DFT results

At the DFT-HSE06 level, near-interfacial V_O defect containing 2 added H atoms, a-Al2O3 on a-InGaZn4O7 (distance from interface 1 into the amorphous Al2O3: 5.2 Å) (remark: one site in one model; a metastable level; this method missed its lab check) shows a thermodynamic charge-state transition energy (+1/0) measured from the valence band top of amorphous InGaZn4O7 of 0.46 eV.

According to TASK, vacant O site near the boundary between non-crystalline HfO2 and non-crystalline InGaZn4O7 (distance from interface 1 into the amorphous InGaZn4O7: 2.7 Å) (remark: one site in one model; the glass itself may hold the carrier; includes a wider rearrangement of the stack; a lower structure may be missing; the same calculation in HSE06 missed its lab check) has a thermodynamic charge-state transition energy (+2/0) measured from the valence band top of amorphous InGaZn4O7 of 2.14 eV.